With GGA-PBEsol, we obtain for a (001) slab of maslovite (BiPtTe) (6.8 Å film) a VBM depth below vacuum of 4.56 eV.
Calculations on an atomically thin sheet of SnZrSe4 [C2/m, #12] (1 layer) with PBE+D3(BJ) yield an energy of cleavage of 0.38 J m⁻².